r2SCAN run on tetragonal LaPdBN [P4/nmm, #129] finished: enthalpy of formation = -1.12 eV atom⁻¹